First-principles data

- monoclinic hafnia [P21/c], B in an interstitial position, charge 0, spin 1/2, about C1 symmetry, nucleus: Hf with 7 O at 2.10 to 2.21 Å and 1 B at 2.36 Å, 2.36 Å from the atom with the most spin: HSE06 (remark: hardly checked against measurements for such a metal; this charge is never the stable one; the orbital term is left out, and may be large; the isotropic part lacks core polarization) isotropic ¹⁷⁷Hf hyperfine coupling a -20.6 MHz, axial ¹⁷⁷Hf hyperfine coupling b (A∥ = a + 2b) 9.03 MHz
- bixbyite In2O3 [Ia-3], Ba on In's site, on the 8a site with 6 O neighbours at a mean 2.18 Å: r²SCAN with HSE06 band edges + a polaron self-interaction correction (remark: such peaks were too low in GaN; this method missed its lab check on levels) emission peak if radiative (electron capture at charge 0) 0.75 eV
- fluorine incorporated in place of oxygen in an amorphous Ga-Zn-O network (Ga-to-Zn ratio of 1 to 2), at an O site originally bonded to Zn at 1.95 Å, Zn at 1.97 Å, Zn at 2.00 Å, Zn at 2.02 Å, Fermi level at the conduction band minimum, against ½F2 and ½O2: HSE06 (relaxed in HSE06) (remark: a learned potential made the glass; not checked against measurements; one site in one model) formation energy (charge +1) -0.66 eV
- a-InGaZnO4 (cooling rate 3 K/ps), O atom (bonded to 2 In and 1 Zn; 3.05 Å from the defect) at an O vacancy holding one H (charge +1; as H on metal; the missing O was bonded to 2 Ga and 1 Zn; nearest metals Ga at 1.7 Å, Zn at 1.8 Å, Ga at 2.1 Å, Zn at 3.6 Å and In at 3.6 Å): HSE06 on r²SCAN geometries (remark: such values missed their lab check; a learned potential made the glass; includes a lasting rearrangement of the glass) quadrupole coupling C_Q of ¹⁷O 6.27 MHz